Crystal	Space group	System	experiment	Method	Remark	Enthalpy of formation [eV per atom]
Ta2NbIr3Ga3	Ama2	-	-	r2SCAN meta-GGA	-	-0.63
BaMn2Si2	I4/mmm	-	-	r2SCAN meta-GGA	doubtful: it relaxed to a cell whose proportions differ from the given one's by over 8%	-0.41
SrAg2GeS4	Pmn21	-	-	HSE06 hybrid DFT	-	-0.82
LuZnSn	P63/mmc	-	-	DFT (PBEsol)	-	-0.48
Mg3Be4S3Te4	R3m	-	-	r2SCAN meta-GGA	-	-0.83
Ru2Co3PtAl6	P4/mmm	-	-	DFT (PBEsol)	-	-0.67
Sn2Si2CGe3	Cmm2	-	-	HSE06 hybrid DFT	doubtful: it includes the strain energy of another functional's geometry	0.36
Ir3PtPd3Al	C2/c	-	-	DFT (PBEsol)	-	-0.14
Ti6C2O	P42/mnm	-	-	HSE06 hybrid DFT	-	-1.18
Ag4Cu3	I4/mmm	-	-	PET-OMat-S (machine-learned potential)	-	0.07
C24H15BiF6O8S8	P-1	-	-	rVV10	-	-0.49
Li2GeSe3	Cc	-	-	HSE06 hybrid DFT	doubtful: it includes the strain energy of another functional's geometry	-0.89
PdAlSn	R3m	-	-	PET-OMat-S (machine-learned potential)	-	-0.31
Pb3Sn3S4Se2	C2/m	-	-	r2SCAN meta-GGA	-	-0.53
Ga2As2Se3Te3	P2/m	-	-	r2SCAN meta-GGA	doubtful: it includes the strain energy of another functional's geometry	-0.16
La2YAg	I4/mmm	-	-	PET-OMat-S (machine-learned potential)	-	-0.14
C2H4Sb4	P21/c	-	-	SevenNet-l3i5 (machine-learned potential)	doubtful: it includes the strain energy of another functional's geometry	0.72
ZrMoSe2Te2	P-3m1	-	-	OFR2	doubtful: it includes the strain energy of another functional's geometry	-0.69
NaC	I41/acd	-	formation enthalpy = 17.2 kJ/mol for Na2C2	LAK	doubtful: it includes the strain energy of another functional's geometry	0.01
NbPt2Al	Fm-3m	-	-	r2SCAN meta-GGA	-	-0.68
ordered Zn0.5Cd0.5S0.5Se0.25Te0.25	Ama2	-	-	GAM	-	-0.48
BaMgAsH	P4/nmm	-	-	PBEsol+D3	-	-0.95
AgAlSeSO8	C2/m	C2/m atomic arrangement with 100% mixed pairs	-	HSE06 hybrid DFT	-	-1.42
CaAg2SnS4	I-42m	-	-	r2SCAN meta-GGA	-	-0.81